First-principles data

Formula	Space group	Case	Method	Remark	Heat of formation [eV per atom]
monoclinic Na4SiGeO6	Cm	(2+2) SL	MACE-MPA-0 (machine-learned potential)	-	-2.21
orthorhombic Ta2SiGe	Pmm2	-	PW91	-	-0.16
SrSeS	Cmmm	1 + 1 superlattice	optB88-vdW	doubtful: it includes the strain energy of another functional's geometry	-1.43
orthorhombic ZrTiTa2W2	Pmna	(2+2) SL	PET-OMAD-S (machine-learned potential)	-	0.17
PbSiSnGe	Pm	1 + 1 superlattice	PET-OMAD-S (machine-learned potential)	-	0.24
WMoSe2S2	P-6m2	4 + 4 superlattice	PBE	doubtful: it includes the strain energy of another functional's geometry	-0.71
monoclinic HfZrS2TeSe	Pm	(2+2) SL	PBEsol	doubtful: it includes the strain energy of another functional's geometry	-1.39
Co2Ir2NiCu3	P2	1 + 1 superlattice	MACE-MPA-0 (machine-learned potential)	-	0.11